According to rev-vdW-DF2//r2SCAN+rVV10, tris(cyclopentadienyl)lanthanum adsorbed on a full inhibitor layer of butanethiol (bound by BuSH → C4H9S* + ½ H2; 5.6 per nm²) on pristine TiN(100) (1.78 nm² surface unit cell) (remark: not checked against measurements; the reference layer relaxed to a lower form) has a molecular ΔE_ads (negative for binding) of -0.62 eV. According to rev-vdW-DF2//r2SCAN+rVV10, H2 adsorbed on a-HfO2 (6.7 OH/nm²) bearing O-Co(C5H5)* formed by O-H* + Cp2Co → O-Co(C5H5)* + CpH (1.19 nm² surface unit cell) (remark: not checked against measurements; one patch of a glass that a learned potential made; the precursor's own reaction is doubtful; the reference surface relaxed to a lower form) has a molecular ΔE_ads (negative for binding) of -0.07 eV. According to ωB97M-V//r2SCAN+rVV10, tricarbonyl(trimethylenemethane)ruthenium adsorbed on a full inhibitor layer of (dimethylamino)trimethylsilane (bound by SiMe3(NMe2) + H* → SiC3H9* + C2H7N; 2.5 per nm²), less one molecule per cell, on α-cristobalite SiO2(101) with 4.9 single silanols per nm² (1.63 nm² cell) (remark: not checked against measurements) has a molecular ΔE_ads (negative for binding) of -0.80 eV. At the rev-vdW-DF2//r2SCAN+rVV10 level, (cyclopentadienyl)indium adsorbed on a full inhibitor layer of (dimethylamino)trimethylsilane (bound by SiMe3(NMe2) + H* → SiC3H9* + C2H7N; 2.7 per nm²) on amorphous Al2O3 surface with an OH density of 7.2 nm⁻² (1.11 nm² surface unit cell) (remark: not checked against measurements; one patch of a glass that a learned potential made; the slab has a lower form) shows a molecular ΔE_ads (negative for binding) of -0.46 eV. According to optB88-vdW//r2SCAN+rVV10, Mo(C6H6)2 adsorbed on bare Cu(111) (0.88 nm² cell) (remark: not checked against measurements; a structure isn't fully relaxed) has a molecular ΔE_ads (negative for binding) of -1.07 eV. According to rev-vdW-DF2//r2SCAN+rVV10, dimethylbis(methylcyclopentadienyl)hafnium adsorbed on a full inhibitor layer of acetic acid (bound by AcOH → C2H3O2* + ½ H2; 7.4 per nm²), less one molecule per cell, on bare (110) face of tungsten (1.48 nm² surface unit cell) (remark: not checked against measurements; its electronic state is in doubt) has a molecular ΔE_ads (negative for binding) of -0.39 eV. According to optB88-vdW//r2SCAN+rVV10, bis(ethylcyclopentadienyl)ruthenium adsorbed on a full inhibitor layer of (dimethylamino)trimethylsilane (bound by SiMe3(NMe2) → SiC3H9* + C2H6N*; 1.1 per nm²) on Ru(0001) surface covered by a quarter monolayer of oxygen on hcp sites in a (2×2) pattern (1.76 nm² surface unit cell) (remark: not checked against measurements) has a molecular ΔE_ads (negative for binding) of -1.17 eV. At the ωB97M-V//r2SCAN+rVV10 level, H2 adsorbed on β-Si3N4(0001) with 6.0 OH and 6.0 NH per nm², carrying the product of O-H* + RuCpEt(CO)2 → O-Ru(C5H5)(CO)2* + C2H6 (1.50 nm² surface unit cell) (remark: not checked against measurements; the slab has a lower form) shows a molecular ΔE_ads (negative for binding) of -0.10 eV. According to rev-vdW-DF2//r2SCAN+rVV10, tetrakis(dimethylamido)hafnium adsorbed on a full inhibitor layer of butanal (bound by butanal → C4H7O* + ½ H2; 5.4 per nm²), less one molecule per cell, on bare Pt(111) (1.67 nm² cell) (remark: not checked against measurements; the reference layer relaxed to a lower form) has a molecular ΔE_ads (negative for binding) of -0.54 eV. At the optB88-vdW//r2SCAN+rVV10 level, H2 adsorbed on Si(100)-(2×1), with one H on each dimer atom, carrying the product of Si-H* + Ru(cymene)(chd) → Si-Ru(cymene)(chd·H)* (1.18 nm² cell) (remark: not checked against measurements; the precursor's own reaction is doubtful) shows a molecular ΔE_ads (negative for binding) of -0.11 eV. At the rev-vdW-DF2//r2SCAN+rVV10 level, Mo(CO)6 adsorbed on W-terminated WC(0001), bare (0.88 nm² surface unit cell) (remark: not checked against measurements) shows a molecular ΔE_ads (negative for binding) of -4.65 eV. According to r2SCAN+rVV10, bis(ethylcyclopentadienyl)ruthenium adsorbed on a full inhibitor layer of ethanol (bound by EtOH + OH* → C2H5O* + H2O; 3.4 per nm²) on amorphous MoO3 with 4.1 OH per nm² (a model of molybdenum's native oxide) (1.46 nm² cell) (remark: not checked against measurements; its electronic state is in doubt; one patch of a glass that a learned potential made) has a molecular ΔE_ads (negative for binding) of -1.06 eV.